formula	system	functional	remark	result
a free-standing (110) film of 6 cation layers cut from tetragonal (P42/nmc) ZrO2	indexed on a 3.6 × 3.6 × 5.2 Å cell, with 1 × (O replaced by NH) on each face per 26 Å² cell	r²SCAN+rVV10	not checked against measurements; it may have no barrier to the lower form; only metastable	mean surface M–(μ_2-NH) distance 2.15 Å; average Bader charge of surface NH bonded to 2 cations -1.17 e; ⟨dM–O⟩ for surface μ_2-O 2.03 Å; average Bader charge of 2-fold coordinated surface O -1.27 e; ⟨dM–O⟩ for surface μ_4-O 2.24 Å; average Bader charge of 4-fold coordinated surface O -1.35 e
free-standing HfO2 slab (parent phase: monoclinic P21/c, orientation: (-101), cation layers: 8)	with 1 NH in place of 1 O per face in a 35 Å² surface unit cell	r²SCAN+rVV10	not checked against measurements	mean surface M–(μ_2-NH) distance 2.10 Å; average Bader charge of surface NH bonded to 2 cations -1.18 e; ⟨dM–O⟩ for surface μ_3-O 2.10 Å; average Bader charge of 3-fold coordinated surface O -1.30 e
free-standing (112) slab of tetragonal (P42/nmc) Hf0.5Zr0.5O2 with 8 cation layers	indexed using lattice parameters 3.6, 3.6 and 5.2 Å, Hf planes alternating with Zr planes, 1 O-to-NH exchange(s) per 37 Å² on each of the two surfaces	r²SCAN+rVV10	not checked against measurements; it may have no barrier to the lower form; sensitive to the arrangement of H; only metastable	mean bond length of NH with 2 nearest-neighbour cations at the face of higher vacuum energy 2.18 Å; average partial charge (Bader) on NH attached to 2 cations on the face where the vacuum level is higher -1.18 e; avg. O bond length (O CN = 3, higher-E_vac side) 2.15 Å; mean QTAIM charge of O coordinated by 3 cations at the surface with the higher vacuum level -1.31 e
anatase TiO2 (112) (bulk I41/amd, free-standing slab, 6 cation layers)	with 1 NH in place of 1 O per face in a 29 Å² surface unit cell	r²SCAN+rVV10	not checked against measurements	mean surface M–(μ_2-NH) distance 1.92 Å; average Bader charge of surface NH bonded to 2 cations -0.97 e; ⟨dM–O⟩ for surface μ_2-O 1.85 Å; average Bader charge of 2-fold coordinated surface O -1.09 e; ⟨dM–O⟩ for surface μ_3-O 1.94 Å; average Bader charge of 3-fold coordinated surface O -1.15 e